[DFT-r2SCAN] niobium metal (Im-3m, no. 229), free-standing (110) slab, 0.7 nm thick,, 3 atomic layers, with 6.4 O atoms/nm² adsorbed in an ordered layer on the top face: density of states at the Fermi level (per atom of the conductor) = 1.37 states/(eV atom)
[PBEsol on HSE06 geometries] ferroelectric orthorhombic hafnia, Sc substituting for Hf complexed with an O-site vacancy, charge +2, spin 1/2, on the O site with 3 Hf at a mean 2.10 Å, about C1 symmetry, nucleus: O with 3 Hf at 2.03 to 2.26 Å, 2.54 Å from the atom with the most spin (remark: the electron may be partly the host's own; the sign means little, as η is near 1): quadrupole coupling eQVzz/h of ¹⁷O = 1.96 MHz
[LDA on PBEsol geometries] non-crystalline Ru54W36N10, melt-quenched (remark: not fully relaxed; a learned potential made the glass): density of states at the Fermi level = 0.77 states/(eV atom)
[DFT-r2SCAN] single Mo impurity atom in glassy SiOₓ with x = 1.75, charge 0, mean over cells (remark: the glass is a bond-switching model): net spin moment (at the start of migration) = 4 μB, distance from Mo to its nearest atom (at the start of migration) = 1.98 Å, strain energy of the glass (at the start of migration) = 5.41 eV
[HSE06 on r²SCAN geometries] a-GaZnO (Ga:Zn = 1:2), O atom (bonded to 3 Ga and 1 Zn; 3.48 Å from the defect) at interstitial H (charge +1; as a hydroxyl; nearest metals Zn at 2.3 Å, Zn at 2.4 Å, Ga at 2.5 Å, Zn at 2.8 Å and Zn at 3.0 Å) (remark: such values missed their lab check; a learned potential made the glass): quadrupole coupling C_Q of ¹⁷O = 2.49 MHz
[HSE06 on r²SCAN geometries] amorphous In-Ga-Zn-O (In:Ga:Zn = 3:2:1), In atom (bonded to 5 O; to 6 O without the defect; 2.28 Å from the defect) at an O vacancy (charge +2; the missing O was bonded to 3 In; nearest metals In at 2.0 Å, In at 2.3 Å, In at 2.4 Å, Ga at 3.1 Å and Ga at 3.4 Å) (remark: such values missed their lab check, which had only other elements; a learned potential made the glass): quadrupole coupling C_Q of ¹¹⁵In = -203 MHz
[DFT-PBEsol] cobalt (P6_3/mmc, no. 194), (0 1 -1 10) face, unreconstructed, vicinal to (0001) (remark: not checked against measurements): work function = 4.84 eV
[ωB97X-D3(BJ)] product complex of the gas-phase protolysis NbCp(CO)4 + HI → NbI(CO)4 + CpH, singlet: Nb-C distance (bond that the reaction breaks) = 2.28 Å, Nb-C Mayer bond order (bond that the reaction breaks) = 2.27, H-I distance (bond that the reaction breaks) = 4.84 Å, H-I Mayer bond order (bond that the reaction breaks) = 0.00, Nb-I distance (bond that the reaction forms) = 2.80 Å, Nb-I Mayer bond order (bond that the reaction forms) = 1.02